DFT results

At the r²SCAN+rVV10 level, a surface N atom (bonded to H and Si, and to Si of the adsorbate; donating an H bond to N; level with the adsorbate-free surface's top heavy atom) beside the adsorbed product of the step N-Si(SiCl3)Cl2* + NH3 → N-Si(SiCl3)Cl(NH2)* + HCl (earlier: Si2Cl6 binds at N-H and loses Cl as HCl; SiCl3 = trichlorosilyl) on β-Si3N4(0001) (6.0 NH2/nm², 6.0 NH/nm²) (coverage 0.67 per nm²) (remark: the product may have lower forms) shows a bond length N-H of 1.03 Å, a bond length N-Si of 1.75 Å, a bond length N-Si (to the adsorbate) of 1.69 Å and a hydrogen-bond length from H to its acceptor (donated to N) of 1.92 Å.